DFT results

dielectric-dependent PBE0 gives 4H-SiC covered by amorphous B$_{0.7}$Y$_{0.3}$O$_{1.5}$ (remark: a learned potential made the glass) a calculated electronic band gap of the insulating layer of 8.101 eV. r2SCAN+rVV10 predicts that orthorhombic Cu$_2$GeTe$_3$(121)/orthorhombic FeP$_2$(001) (remark: this method failed a lab check: work of separation) has a separation work of 1.57 J/m2. r2SCAN+rVV10 gives Fm-3m LaS(100) on F-43m BP(110) (remark: this method failed a lab check: work of separation) a separation work of 1.47 J/m2. r2SCAN with hybrid band edges predicts that GaN covered by amorphous Si$_x$Hf$_{1-x}$O$_2$ (x = 0.7) (remark: a learned potential made the glass; this method failed a lab check: barrier for electrons) has an electron injection barrier of 3.221 eV. r2SCAN+rVV10 with dielectric-dependent hybrid r2SCAN band edges predicts that a cubic InP(110)/cubic GaSb(110) stack has a valence-band offset (InP minus GaSb) of -1.10 eV. r2SCAN meta-GGA gives IrGe deposited on 3C-SiC(001) an areal energy density of the interface of 0.88 J/m2. r2SCAN+rVV10 predicts that Rh(111) on In2O3(01−12) (corundum structure) has an equilibrium interface separation d$_{eq}$ of 1.89 Å. r2SCAN+rVV10 gives cubic SrO(100)/orthorhombic AlInN$_2$(010) [wurtzite (10-10)] a separation work of 1.07 J/m2, a d$_{min}$ (film–substrate) of 2.24 Å and an interfacial dipole of -2.40 eV. HSE06 hybrid DFT gives a tetragonal ZnSnP$_2$(110)/cubic GaP(110) stack (remark: not checked against measurements) a valence-band offset (ZnSnP$_2$ minus GaP) of 0.17 eV and a conduction-band offset (ZnSnP$_2$ minus GaP) of -0.32 eV. r2SCAN+rVV10 predicts that I-42d ZnGeP2(110) on F-43m ZnS(110) has a separation work of 1.55 J/m2, a closest approach of atoms across the junction of 2.29 Å and an interfacial dipole of 0.16 eV. r2SCAN meta-GGA predicts that Au5Sn on SiGe(110) has an areal energy density of the interface of 0.40 J/m2. r2SCAN meta-GGA predicts that GaN covered by amorphous Si$_{0.6}$Sc$_{0.4}$O$_{1.8}$ (remark: a learned potential made the glass) has an insulator density of 2.682 g/cc and a high-frequency dielectric constant of the insulator of 2.716.